According to r2SCAN+rVV10, the band of the N-H stretch of hydrogen-bonded NH2 bonded to Hf and Si (one mode per cell) at the reacting site after the step N-HfCl2(NH2)* + NH3 → N-HfCl(NH2)2* + HCl (earlier: HfCl4 binds at N-H and loses Cl as HCl, then NH3 replaces the grafted group's Cl with NH2, releasing HCl) on (0001) surface of β-Si₃N₄ bearing 6.0 NH₂ and 6.0 NH per square nanometer (1.5 nm² cell) (remark: such values missed their lab check in r2SCAN+rVV10; the product may have lower forms; rough for a hydrogen-bonded group) has a Morse-estimated fundamental ν_01 of 2980 cm-1.
According to HSE06-D3(BJ), the band of the rock of CH3 bonded to Si (mixed with the antisymmetric Si-C stretch of CH3 bonded to Si; the 2nd highest in wavenumber of 3 such; 2 modes per cell) at the reacting site before the step O-SiMe3* + SiCl4 → O-SiCl3* + SiMe3Cl (earlier: SiMe3(NMe2) binds at O-H and loses NMe2 as HNMe2) on (101)-oriented alpha-cristobalite SiO₂ with 4.9 Q3 Si-OH surface sites per nm² (1.6 nm² cell) (remark: such values missed their lab check in r2SCAN+rVV10) has a harmonic vibrational frequency (intensity-weighted average) of 769 cm-1.
According to r2SCAN+rVV10, polar orthorhombic ZrO₂ (space group 29) with cation-site Al at 12.5% and compensating O vacancies on 3.12% of the O sublattice (clamped to the polar phase's (001) plane at +2% biaxial strain, in its own lowest orientation, one quasi-random Zr28Al4O62 cell) (remark: not checked against measurements; the best-oriented polar phase is strongly distorted) has a smallest pseudocubic lattice constant of 4.972 angstrom, an intermediate axis length of the pseudocubic unit cell of 5.127 angstrom and a longest pseudocubic lattice parameter of 5.348 angstrom.
At the DFT-r2SCAN level, Hf diffusion along the Σ11 (113)[11̄0] symmetric tilt grain boundary in fcc Ir (remark: this method missed its lab check) shows an activation energy for migration of the Hf–vacancy pair on Ir sites along [11̄0] of 2.11 eV and an activation energy for migration of the Hf–vacancy pair on Ir sites along [332̄] of 3.03 eV.
According to r2SCAN+rVV10, the reaction O-H* + Zr(NMe2)4 → O-Zr(NMe2)3* + HNMe2 (first ligand exchange) on hydroxylated bixbyite In2O3(111), with 3.4 bridging OH per nm² (1.78 nm² cell) has a R(H-N) in the transition-state geometry, new bond of 1.41 angstrom, a R(Zr-O) in the transition-state geometry, new bond of 2.19 angstrom, a TS bond length of the O–H bond that is cleaved of 1.11 angstrom, a TS bond length of the Zr–N bond that is cleaved of 2.23 angstrom and a lower bound on the imaginary vibrational wavenumber of the transition state of 112 cm-1.
According to r2SCAN molecular dynamics, the N recoil in Si₂N₂O (sinoite structure, axes c < b < a, bonded to 3 Si, 200-atom cell at 0 K, kicked about 3° off [010], 26° from pointing at a bonded neighbour, on a line that passes 0.6 Å from the N atom 2.8 Å ahead, one trajectory after a recoil of 27.1 eV) (remark: an atom ends near the limit at which its site counts as vacant) has a final number of nitrogen vacancies (V_N) of 1, a final number of oxygen vacancies (V_O) of 0.00 and a final number of silicon vacancies (V_Si) of 0.00.
According to rev-vdW-DF2, a 1T-HfS₂-monolayer-supported Nb6 cluster (lowest form found, unreacted with the surface) (remark: the same calculation in r2SCAN+rVV10 missed its lab check; rests on an intact structure that is metastable against reacting with the surface; the program warned about an electronic state) has a per-atom atomisation energy of the adsorbed cluster into gas-phase atoms, leaving the clean slab of 5.65 eV.
At the r2SCAN-D4/SMD//B3LYP-D4 level, the oxidative attack of aqueous H₂O₂, together with NH₃, on the Si–Ge bond of the SiGe model cluster Si(OH)₃-GeH₃ (3 further explicit waters, etchant at 1 mol/L, its parts already together, multistep oxidation) (remark: this method missed its lab check) shows a ΔG_RC relative to isolated reactants (T = 25 °C) of 10.9 kJ/mol, a first transition-state free energy referenced to the reactants at infinite separation (silicon–oxygen bond formation, 25 °C) of 42.8 kJ/mol, a ΔG(INT) vs. separated reactants (adduct, 25 °C) of 27.2 kJ/mol, a relative free energy ΔG of transition state 2 (H transfer accompanying Ge–O formation and rupture of Si–Ge and O–O) at 25 °C with the separated reactants taken as zero of 15.6 kJ/mol and a free energy of the product complex with respect to the isolated reactants at 25 °C of -445.9 kJ/mol.